First-principles data

At the r2SCAN level, As4MoV (space group Cm) shows an energy of formation of -0.4 eV/atom.

At the r2SCAN+rVV10 level, PaScSe4 (space group C2/m) shows an energy of formation of -1.7 eV/atom.